DFT results

Formula, Space group, Theory, Formation energy per atom [eV atom⁻¹]
Ta₂Nb₄C₃, P3̄m1, DFT (LDA), -0.6